Crystal	Space group	Functional	Result
intermetallic YCu3Al2	P6/mmm	DFT (r2SCAN)	absorption cross section per particle volume (C_abs/V) for a small sphere immersed in water, 400 to 700 nm 21 μm²/μm³; absorption cross section per particle volume (C_abs/V) for a small sphere immersed in water, 700 to 1350 nm 6.7 μm²/μm³
intermetallic Y4PdAg3	P4/mmm	DFT (r2SCAN)	Y–Pd nearest-neighbor distance 3.05 Å; Y–Ag nearest-neighbor distance 3.12 Å
calcium nickel silicide (CaNiSi2)	Cmcm	DFT (r2SCAN)	Drude plasma energy ħΩ_p 4.93 eV; root-mean-square Fermi velocity 6.35 ×10⁵ m/s; electrical resistivity times electron MFP 13.5 ×10⁻¹⁶ Ω m²; min. plasma freq. 3.85 eV; maximum plasma frequency 5.64 eV; resistivity–mean free path product along the best axis 10.2 ×10⁻¹⁶ Ω m²
Hg2TeI	Ima2	r²SCAN+rVV10	5p orbital population per I atom (occupied states) 5.7; EF-referenced center of mass of the occupied I 5p partial DOS -2.48 eV
AlGaNi2Co2Ti2	P-4m2	DFT (r2SCAN)	computed energy gap Eg in the insulating spin channel 0.65 eV
La2Rh5Zn12	R-3m	DFT (r2SCAN)	Fermi-level DOS projected onto La 5d orbitals (per eV per La atom) 0.73; Fermi-level DOS projected onto La 4f orbitals (per eV per La atom) 0.074; Fermi-level DOS projected onto Rh 4d orbitals (per eV per Rh atom) 0.71; Fermi-level DOS projected onto Zn 3d orbitals (per eV per Zn atom) 0.013
La3PTe2	Immm	r²SCAN+rVV10	electronic DOS at the Fermi energy 0.48 per eV per atom
cesium silver scandium chloride (CsAgScCl5)	C2/c	r²SCAN+rVV10	occupied Cl 3p band center relative to the valence band maximum -2.27 eV